{"compound": "W_2 on α-Al₂O₃(0001) with 15.3 μ-OH per nm² (hydroxylated surface)", "system": "most stable configuration found, no reaction with the surface", "method": "HSE06+D3(BJ)//r²SCAN+rVV10", "remark": "the same calculation in r2SCAN+rVV10 missed its lab check; may include a change of the surface itself; the intact adatom is only metastable; rests on an intact structure that is metastable against reacting with the surface", "energy per atom to break the cluster up completely into isolated adatoms on the surface [eV]": 1.63, "E_(N−1) + E1 − EN (adsorbed clusters and isolated adatom) [eV]": 3.25}
{"compound": "densified amorphous SiO₂ network", "system": "reaction Si-O + HCl → Si-Cl + H-O of one molecule with one Si-O bond, one typical scissile bond of 1.62 Å in the bare host, first coordination shell of the Si to be attacked: 4 O, of the leaving O: 2 Si subtending 139°", "method": "r²SCAN+rVV10", "remark": "the glass is a bond-switching model", "net atomic charge on the attacked Si (Bader) [e]": 3.27, "leaving O Bader charge [e]": -1.64}
{"compound": "magnesium-doped monoclinic ZrO₂, S.G. P21/c, 3.12% cation-site doping, O-site vacancies 1.56% compensating and 3.12% uncompensated", "system": "relaxed lattice parameters and positions (zero stress), one Zr₃₁MgO₆₁ SQS, no configurational averaging", "method": "HSE06", "remark": "not checked against measurements", "min(apc, bpc, cpc) [Å]": 5.150, "intermediate pseudocubic lattice constant [Å]": 5.178, "pseudocubic long-axis length [Å]": 5.313}
{"compound": "diamond cubic Si", "space_group": "Fd3̄m", "system": "Clᵢ-Se_Si pair, charge 0, Cs symmetry, local vibrational mode: the only one, mainly a stretch of Si-Cl", "method": "PBEsol at r²SCAN's lattice", "vibrational wavenumber in the harmonic approximation using a cell with 64 sites and a single k point [1/cm]": 525}
{"compound": "wurtzite AlN", "space_group": "P6₃mc", "system": "Zn_Al-Zn_Al pair, charge 0, spin 1, about Cs symmetry, nucleus: N with 2 Al at 1.86 to 1.87 Å and 2 Zn at 1.98 to 2.20 Å, with the most spin", "method": "HSE06", "remark": "sensitive to the k-mesh", "p-orbital spin population in the atom's PAW sphere [electrons]": 0.440}
{"compound": "InGaZnO₄", "space_group": "P2/m", "system": "Sn_Ga-Li_Zn pair, Ga and Zn ordered in rows, charge +1, spin 1/2, about C1 symmetry, nucleus: In with 6 O at 2.15 to 2.24 Å, 4.61 Å from the atom with the most spin", "method": "DD-PBE0 on HSE06 geometries", "remark": "the isotropic part lacks core polarization", "isotropic part of the ¹¹⁵In hyperfine interaction [MHz]": -17.7, "b(¹¹⁵In) (A∥ = a + 2b) [MHz]": 0.50}
{"compound": "amorphous indium gallium zinc oxide with an atomic ratio of In:Ga:Zn = 3:2:1", "system": "H atom (of a hydroxyl; nearest O at 0.968 and 2.44 Å; its O has Ga at 1.92 Å (which has 5 O), In at 2.21 Å (6 O)) at interstitial H (charge -1; as a hydroxyl; nearest metals Ga at 2.4 Å, In at 2.8 Å, Zn at 2.9 Å, Zn at 3.0 Å and Ga at 3.6 Å)", "method": "LAK on r²SCAN geometries", "remark": "such values missed their lab check, which had only other elements; a learned potential made the glass; it may ionize in a larger cell; metals trap two of the electrons, and in HSE06 such forms are almost never as stable as charge +1; includes a lasting rearrangement of the glass", "²H QCC (C_Q) [MHz]": 0.291, "EFG tensor asymmetry": 0.07}
{"compound": "o-HfO₂", "space_group": "Pca2₁", "system": "Ti_Hf center, charge +1, spin 1/2, about C1 symmetry, nucleus: Hf with 7 O at 2.03 to 2.26 Å, 2.26 Å from the atom with the most spin", "method": "HSE06", "remark": "hardly checked against measurements for such a metal; a lower, rearranged state exists; the electron may be partly the host's own; the isotropic part lacks core polarization", "smallest-magnitude principal value of the ¹⁷⁷Hf hyperfine tensor [MHz]": -7.76, "¹⁷⁷Hf principal hyperfine coupling constant (middle by magnitude) [MHz]": -8.68, "¹⁷⁷Hf HFC principal value Aii (greatest in magnitude) [MHz]": -9.06}